{"formula": "AlB2Fe2 MAB phase", "xc": "r²SCAN", "ΔH_f [eV per atom]": -0.3}
{"formula": "MnFe3Ge8", "sg": "P4/mmm", "xc": "r²SCAN", "ΔH_f [eV per atom]": 0.1}